Calculated properties

single Sr impurity in hydrogenated a-SiC with 42% H, charge 0, mean over cells by r2SCAN+rVV10 on r2SCAN geometries (remark: not checked against measurements; the glass is a bond-switching model; a lower path may be missing; charge or spin leaves the guest in some cells) -> overall barrier to travel 10 Å from the most stable position 2.76 eV
bare rutile GeO2(110), ordered monolayer of the phosphonic acid C18H39O3P (R-PO(OH)2 → RPO3H* + H*, R = octadecyl, H* on a surface anion) by rev-vdW-DF2 (remark: not checked against measurements; sensitive to the slab's thickness; a small difference, which magnifies errors; at one density or more, protons moved, so the layer isn't quite the equation's product) -> ΔE$_{rxn}$ per additional molecule for a coverage change from 2.80 to 3.74 nm⁻² (exothermic if negative) -3.0 eV
HfZrO4 [Pc], La on Zr's site next to W on Hf's site, polar orthorhombic phase, Hf and Zr in alternate (001) planes, charge -2, spin 3/2, about C1 symmetry by DD-PBE0 on HSE06 geometries -> net unpaired spin on all hafnium atoms combined 0.05 electrons, net unpaired spin on all lanthanum atoms combined 0.01 electrons, net unpaired spin on all oxygen atoms combined 0.68 electrons, net unpaired spin on all tungsten atoms combined 2.12 electrons, net unpaired spin on all zirconium atoms combined 0.14 electrons
gaseous Ru(CO)3(py), name: tricarbonyl(pyridine)ruthenium by G0W0@ωB97X-D3(BJ)//ωB97X-D3(BJ) (remark: not checked against measurements) -> E$_B$ of occupied level 1 (numbered from the HOMO, degenerate levels grouped) 7.3 eV, E$_B$ of occupied level 2 (numbered from the HOMO, degenerate levels grouped) 8.0 eV, E$_B$ of occupied level 3 (numbered from the HOMO, degenerate levels grouped) 8.9 eV, E$_B$ of occupied level 4 (numbered from the HOMO, degenerate levels grouped) 10.6 eV, E$_B$ of occupied level 5 (numbered from the HOMO, degenerate levels grouped) 11.6 eV, E$_B$ of occupied level 6 (numbered from the HOMO, degenerate levels grouped) 11.9 eV
unsupported (100) film of bct (P42/mnm) AlN, 6 cation layers thick, indexed on a 5.3 × 5.3 × 3.1 Å cell, 2×1 cell, with 2 HF taken up on each face per 33 Å² cell by r2SCAN+rVV10 (remark: the same calculation in HSE06 missed its lab check; sensitive to the arrangement of H; the k-mesh can miss a band edge) -> ionisation energy I from bulk E$_v$ (mean of top and bottom faces) 8.54 eV
a shorted capacitor of polar (Pca21) ZrO2 (001) between Ti-ended TiN(111) electrodes, 8 cation planes thick, rock-salt TiN strained to fit the film, abrupt single-domain model, polarization counted from cubic fluorite, with 1/2 F added for each outermost cation at its top interface, polarized toward the top interface by PBEsol on r2SCAN+rVV10 geometries (remark: the same calculation in HSE06 missed its lab check) -> electron Schottky barrier height with polarization pointing away from the interface 0.72 eV, electron barrier height for polarization directed toward the interface 0.71 eV, p-type Schottky barrier with polarisation pointing away from the interface 3.15 eV, p-type SBH (polarization into the interface) 3.16 eV
α-Al$_2$O$_3$ (0001) (hydroxylated, bridging OH: 15.3 nm⁻²), Al atom (bonded to 3 Cl, and to 3 O of the surface) of intact adsorbed Al2Cl6, coverage 0.73 per nm² by HSE06 ΔSCF on r2SCAN+rVV10 geometries (remark: its lab check passed, but had no case like this; partly dissociated, with a bond stretched by over 18%; its calibration, in a metal, may not carry over) -> E$_B$(Al 2p3/2) (adsorbate-free surface E$_{vac}$ = 0, calibrated to one experimental line) 79.02 eV
TiRu [Pm$\bar{3}$m], vacancy-assisted magnesium migration, on Ru's site, paired with a vacancy of Ru by RPBE on r2SCAN geometries (remark: not checked against measurements; an upper bound; activation energies built on it missed their lab check) -> 3D migration barrier 3.92 eV, highest saddle-point energy for solute jumps, relative to the most stable solute–vacancy pair 3.18 eV